Simulation summary

Within scalar-relativistic MP2, an isolated pair of neutral Cs and Lu atoms (lowest electronic state found, classical scattering by the repulsive part of the potential, by centre-of-mass energy) (remark: not checked against measurements; less sure, as one determinant describes the pair poorly) is found to have a momentum-transfer cross section (at 100 eV) of 5.93 Å², a momentum-transfer cross section (at 300 eV) of 3.72 Å² and a momentum-transfer cross section (at 1000 eV) of 2.09 Å².
interstitial H in amorphous In-Zn-O with an In/Zn atomic ratio of 1/1 was studied in DD-PBE0 (remark: a learned potential made the glass; not checked against measurements; some of its traps are shallow in r2SCAN, and may ionise in a larger cell), where its standard deviation over sites of the transition level (+1/-1) equals 0.26 eV, its standard deviation over sites of the transition level (+1/-1, after any downhill hop at each charge) equals 0.25 eV and its standard deviation over sites of the transition level (+1/-1, counting only the hydride at -1) equals 0.21 eV.